Simulation summary

Within r2SCAN+rVV10, BaAgAuSiTe₄ [#5] is found to have an electron effective mass m* of 0.45 mₑ.